First-principles data

SnGe2C (space group R3m)
functional: PET-OMat-S (machine-learned potential)
lowest optical-branch frequency at the BZ center (negative for an imaginary mode): 75.25 1/cm

ordered Ba0.5Sr0.5Ge2P2 (space group P2/m)
functional: rVV10
remark: doubtful: differences from other cells or methods may come from unequal k-meshes, smearings or other settings
largest normal-mode wavenumber at the simulation cell's Brillouin-zone center: 294.5 1/cm

NbOClBr2 (space group C2)
functional: rVV10
bulk modulus B: 21 GPa

Mg1 Pb1 Sn2 Te4 (space group P2/m)
functional: mBEEF
remark: doubtful: it includes the strain energy of another functional's geometry
heat of formation: -0.41 eV/atom

Al3NPAs (space group Imm2), +1% uniaxial strain along [010]
functional: vdW-DF-C09
E(ε) − E(0): 0.705 meV/atom
σ_uniaxial (tensile > 0): 1.285 GPa

ordered In0.2Al0.8N (space group R-3m)
functional: vdW-DF3-opt2
remark: doubtful: it includes the strain energy of another functional's geometry
heat of formation: -1.02 eV/atom

ScAsS2 (space group P1)
functional: r2SCAN
volume: 24.2 Å³/atom

Ca6 S5 Se1 (space group C2/m), at a pressure of 4 GPa
functional: HISS
calculated energy gap: 3.65 eV

Cl1 Cs2 K1 O1 (space group P4/mmm)
functional: HSE06
heat of formation: -1.35 eV/atom

Lu3C (space group Immm)
functional: r2SCAN
bulk modulus B: 67 GPa

Hf2 O6 Ti1 (space group P-31m)
functional: TM
heat of formation: -3.28 eV/atom

AcLaTl2Se2S2 (space group P2/m), +2.25% shear strain between [010] and [100]
functional: PBEsol
lowest optical-branch frequency at the BZ center (negative for an imaginary mode): 18.47 1/cm
mean high-frequency relative permittivity: 7.480
n_avg (long-wavelength limit, mean over directions): 2.735

ordered InP0.375As0.5Sb0.125 (space group Pm)
functional: PET-OMAD-S (machine-learned potential)
arithmetic mean of the Voigt and Reuss shear moduli: 25.36 GPa
Young's modulus (Voigt–Reuss–Hill average): 65.84 GPa
Poisson's ratio from the Hill-averaged bulk and shear moduli: 0.298
Vickers hardness (empirical model): 3.829 GPa
polycrystalline longitudinal sound velocity: 4.065 km/s
transverse elastic wave velocity in the polycrystal: 2.180 km/s

Ga1 N2 Si1 Ta4 (space group P-6m2)
functional: HSE06
calculated energy gap: 0.00 eV

As1 Ca2 Cl1 Mg2 Se2 (space group Imm2)
functional: vdW-DF3-opt1
calculated minimum vertical band gap: 1.691 eV

Ta3IrGa5 (space group P-62m)
functional: PBEsol
bulk modulus B: 180 GPa